Computed values

crystal & symmetry & case & method & heat of solution of Y on Ta's site [eV] & heat of solution of Y on Ta's site at saturation [eV] & change of volume by one atom of Y on Ta's site [Å³] \\
\hline
Ta4CN & C2/m & dilute Y dopant & r²SCAN & 0.38 & 1.59 & 7.1 \\